Calculated properties

PBE gives TiC on 2 nm HfO2 and 0.7 nm SiO2, oxygen plane with 3 N, contact plane with 4 Al, second plane with 2 B a W_sep of 5.59 J/m2. PBE predicts that B-type NiSi2/Si (doping 2.5 × 10²⁰ cm⁻³) has a W_sep of 2.28 J/m2, an E_F depth into the slab bands of 0.00 eV and a log₁₀ ρ_c (p-type) of -8.98 Ω cm².